Computed values

## amorphous SiO2 with 4.1 OH/nm², band of the bend of OH bonded to Hf and Si (one mode per cell) at the reacting site after the step O-H* + O-Hf(OMe)3* → (O)2Hf(OMe)2* + MeOH (earlier: Hf(OMe)4 monomer binds at O-H and loses OMe as MeOH), 1.5 nm² cell
DFT (PBEsol) results
remark: not checked against measurements; one small patch, and a learned potential made the glass; the product may have lower forms
IR intensity per cell with the field normal to the surface: 58 km/mol

## loss of one I atom from adsorbed SiI3 to the Co/Si-terminated CoSi2(110) surface, leaving SiI2* and I*
optB88-vdW//rev-vdW-DF2 results
remark: not checked against measurements; an adsorbate has partly split
reaction energy for separately adsorbed reactants and products: -0.27 eV